monoclinic La₄PZn₅ in P2/m, #10 by r2SCAN => theoretical density 6.18 g/cm^3, energy above the lowest-energy combination of other phases 38 meV atom⁻¹, cohesive energy E_c 3.28 eV atom⁻¹, electronic DOS g(E_F) 0.80 per eV per atom
zircon-type ScVO4 in I41/amd by r2SCAN => theoretical density 3.78 g/cm^3, cohesive energy E_c 6.48 eV atom⁻¹ [observed: density 3600 kg/m³]
soda niter (NaNO₃) by r2SCAN => theoretical density 2.32 g/cm^3, energy above the lowest-energy combination of other phases -249 meV atom⁻¹, cohesive energy E_c 3.88 eV atom⁻¹ [observed: density 2.27 g/cm³ (soda nitre, specific gravity), cohesive energy 1795.4 kJ/mol (enthalpy of atomisation at 298 K)]
tetragonal Co₂SiZn in P4/mmm, #123 by r2SCAN => theoretical density 8.06 g/cm^3, energy above the lowest-energy combination of other phases -6 meV atom⁻¹, cohesive energy E_c 4.17 eV atom⁻¹, electronic DOS g(E_F) 0.29 per eV per atom
monoclinic Ba₄Ni₅O₂₀Si₄ in C2/m, #12 by r2SCAN+U => theoretical density 4.75 g/cm^3
orthorhombic selenium monoxide in Fmm2, #42 by r2SCAN+rVV10 => theoretical density 4.96 g/cm^3, energy above the lowest-energy combination of other phases 326 meV atom⁻¹, cohesive energy E_c 3.01 eV atom⁻¹, electronic DOS g(E_F) 0.30 per eV per atom
BaZnW2Te6 in P-1 by r2SCAN => theoretical density 6.92 g/cm^3, energy above the lowest-energy combination of other phases 93 meV atom⁻¹, cohesive energy E_c 3.82 eV atom⁻¹, electronic DOS g(E_F) 0.30 per eV per atom
trigonal F₈MgMo in P-3, #147 by r2SCAN+rVV10 => theoretical density 3.27 g/cm^3, energy above the lowest-energy combination of other phases 49 meV atom⁻¹, cohesive energy E_c 4.50 eV atom⁻¹
tetragonal CuSrTi in I4/mmm, #139 by r2SCAN => theoretical density 4.05 g/cm^3, energy above the lowest-energy combination of other phases 80 meV atom⁻¹, cohesive energy E_c 3.47 eV atom⁻¹, electronic DOS g(E_F) 0.80 per eV per atom
Fe9Ti3O16 in P1 by r2SCAN+U => theoretical density 4.85 g/cm^3, energy above the lowest-energy combination of other phases 14 meV atom⁻¹
orthorhombic Cu₄O₄Sn in Pcca, #54 by r2SCAN+rVV10 => theoretical density 6.53 g/cm^3, energy above the lowest-energy combination of other phases 84 meV atom⁻¹, cohesive energy E_c 4.41 eV atom⁻¹
monoclinic GePdS₆Sb₂ in C2/m, #12 by r2SCAN+rVV10 => theoretical density 4.41 g/cm^3, energy above the lowest-energy combination of other phases 31 meV atom⁻¹, cohesive energy E_c 3.60 eV atom⁻¹
tetragonal silicon(IV) selenide in I-42d, #122 by r2SCAN+rVV10 => theoretical density 4.03 g/cm^3, cohesive energy E_c 3.91 eV atom⁻¹ [observed: SiSe2 (phase not stated): density 3.665 g/cm³, cohesive energy 3.61 eV per atom (heats of formation)]
orthorhombic AlLaS₅Si in Pbca, #61 by r2SCAN+rVV10 => theoretical density 3.30 g/cm^3, energy above the lowest-energy combination of other phases 4 meV atom⁻¹, cohesive energy E_c 5.02 eV atom⁻¹
cubic Ni₃Sn₄Ti₄ in P-43m, #215 by r2SCAN => theoretical density 6.97 g/cm^3, energy above the lowest-energy combination of other phases 115 meV atom⁻¹, cohesive energy E_c 4.58 eV atom⁻¹, electronic DOS g(E_F) 0.12 per eV per atom
trigonal C₂₆Os₁₈Ta₂₇ in P3, #143 by r2SCAN => theoretical density 16.76 g/cm^3, energy above the lowest-energy combination of other phases 38 meV atom⁻¹, cohesive energy E_c 8.35 eV atom⁻¹, electronic DOS g(E_F) 0.37 per eV per atom